Calculations on aragonite-type SrCO3 with rev-vdW-DF2 yield a theoretical E_gap of 4.42 eV.